compound & symmetry & system & method & remark & result & observed \\
\hline
rhombohedral HfScN2 & R-3m & - & DFT (PBEsol) & - & mean surface energy of the equilibrium shape 1.56 J/m²; share of the equilibrium shape on its main form of face 100 %; flatness of the equilibrium shape 1; elongation of the equilibrium shape 1; sphericity of the equilibrium shape 0.81; formation energy of a 5 nm particle -1.893 eV per atom & - \\
triclinic Al8Ga7ZnSb16 & P1 & - & HSEsol & - & energy of formation -0.22 eV/atom & - \\
monoclinic Ti2Fe4O9 & Cc & - & HSE06 hybrid DFT & - & calculated least direct gap 1.14 eV & - \\
(001)-oriented orthorhombic Mn11Ge8 surface & Pnma & - & RPBE & - & adsorption energy of whole N2 in RPBE -0.24 eV & - \\
triclinic Nb3S5 & P1 & - & r2SCAN meta-GGA & - & volume 18.4 Å³/atom & - \\
Cu2GeS3 & Imm2 & - & r2SCAN meta-GGA & - & density 4.45 g/cm³; energy above competing phases 12 meV/atom; states at Fermi level 0.05 per eV per atom & Cu2GeS3 (cubic, F-43m): density 4.45 g/cm³ (experimental, not X-ray) \\
tetragonal cerium tetraboride & P4/mbm & - & r2SCAN+rVV10 & - & net moment 0.03 μB/atom & - \\
Li10Zn4O9 & P42/nmc & - & r2SCAN meta-GGA & - & bulk modulus 106 GPa & - \\
SmNiGa4 & Cmcm & - & r2SCAN meta-GGA & - & volume 17.2 Å³/atom & - \\
(11-20)-oriented hexagonal ordered Hf0.5Zr0.5AuGa surface & P-6m2 & - & r2SCAN meta-GGA & on (11−20), N next to Zr, H to Au and Zr & barrier to splitting adsorbed NH3 in r2SCAN 0.95 eV; transition-state energy for splitting NH3 in r2SCAN -0.43 eV & - \\
rhombohedral LuCa2SbO6 & R-3 & - & r2SCAN meta-GGA & - & volume 13.1 Å³/atom & - \\
cubic elemental magnesium & Fm-3m & nonmagnetic calculation & r2SCAN meta-GGA & - & density 1.78 g/cm³; cohesive energy 1.69 eV/atom; states at Fermi level 0.431 per eV per atom & Mg (HCP, P63/mmc): density 1.74 g/cm³ (298 K); Mg (P63/mmc): cohesive energy 1.53 eV per atom (sublimation energy) \\
orthorhombic CoFeB2 & Pmc21 & - & r2SCAN meta-GGA & - & density 7.27 g/cm³; energy above competing phases 41 meV/atom; cohesive energy 5.66 eV/atom; states at Fermi level 0.32 per eV per atom & - \\
orthorhombic Sc2Se & Pnma & - & r2SCAN meta-GGA & the magnetic order is undecided & largest atomic moment 0.09 μB; magnetisation 0.05 T; size of the spin polarisation at Fermi level 13 %; lead of parallel spins over the best other order 0.0 meV per magnetic atom & - \\
monoclinic Al2GaP3 & Cc & - & HSE06 hybrid DFT & - & calculated band gap 2.29 eV & - \\
orthorhombic SnTi2CaO6 & Amm2 & - & r2SCAN meta-GGA & - & density-of-states mass of the electrons 2.65 mₑ; density-of-states mass of the holes 2.20 mₑ; electrons' least distance to the next band, among the states near their edge 1.04 eV; electron mass in the lightest direction 0.99 mₑ; electron mass in the heaviest direction 30.38 mₑ; distance from the electrons' edge to the other spin's 0.00 eV & - \\